Computed values

Calculations on the reaction Rh(acac)(cod)* → Rh(cyclo[CCH2CH2CHCHCH2CH2CH])(acac)* + H* on Rh(211) precovered with 11.2 B per nm² (1.78 nm² cell, acac: acetylacetonate, cod: 1,5-cyclooctadiene) with r2SCAN+rVV10//rev-vdW-DF2 (remark: the same calculation in rev-vdW-DF2 missed its lab check on clean surfaces' barriers; the slab's lower magnetic state isn't used) yield a transition-state energy relative to the gas-phase reactant of -3.08 eV.

With r2SCAN+rVV10//rev-vdW-DF2, we obtain for the dissociation of adsorbed (CH₃)₂NNH₂ to adsorbed N(CH₃)₂ and NH₂ on the Ru(0001) surface with CO preadsorbed at a coverage of 9.8 nm⁻² (1.02 nm² cell) (remark: the same calculation in rev-vdW-DF2 missed its lab check on clean surfaces' barriers; the layer rearranges into a higher form than its reference, and a lower one may exist; any barrier to entering the layer is left out) a transition-state energy relative to the gas-phase reactant of -0.60 eV.

With optB88-vdW//rev-vdW-DF2, we obtain for the reaction HCHO* → CH2* + O* on Mo(110) precovered with 1.1 PhMe per nm² (1.75 nm² cell) (remark: the same calculation in rev-vdW-DF2 missed its lab check on clean surfaces' barriers; any barrier to entering the layer is left out) a transition-state energy relative to the gas-phase reactant of -1.97 eV.

With RPBE//rev-vdW-DF2, we obtain for the reaction Ir(cod)(Cp)* → Ir(cyclo[CCH2CH2CHCHCH2CH2CH])(Cp)* + H* on Ir(211) precovered with 1.6 (Cp) per nm² (1.82 nm² cell, cod: 1,5-cyclooctadiene) (remark: the barrier may be far too high, as the path may not begin at the reactant's lowest pose; any barrier to entering the layer is left out) a transition-state energy relative to the gas-phase reactant of 1.03 eV.